First-principles data

Formula, Space group, Case, Theory, Remark, Result
Mg3Ge3V2O12, "C2/m, no. 12", -, r2SCAN+U, -, "maximum local moment m_max 1.51 Bohr magnetons; magnetization 0.00 T; lowest energy among non-FM spin configurations, referenced to FM -61 meV per magnetic atom"
Ni6La2Ca3, "R-3m, no. 166", -, r2SCAN+rVV10, the magnetic order is undecided, "maximum local moment m_max 0.38 Bohr magnetons; magnetization 0.00 T; abs(P(EF)) 0.00 %; lowest energy among non-FM spin configurations, referenced to FM -5 meV per magnetic atom"
RuCu7Bi8O8Se8, "P-4m2, no. 115", -, DFT (r2SCAN), -, ΔEf -0.66 eV atom⁻¹
V2ScSr2TlO10, "P-1, no. 2", "neutral O-site vacancy (v_{O}), O-rich chemical potentials", DFT (r2SCAN), -, formation energy E_f 1.93 eV
InHf2ScN, "P4/mmm, no. 123", -, DFT (r2SCAN), -, K0 141 GPa
RhTe, P63/mmc, -, DFT (r2SCAN), -, K0 135 GPa
CdNb2Ti4B10O2, "P-6m2, no. 187", -, DFT (r2SCAN), -, modulus of rigidity 104 GPa; Young's modulus 261 GPa
Pb2O3, "P2/m, no. 10", -, DFT (r2SCAN), -, magnetic moment per atom 0.00 μ_B/atom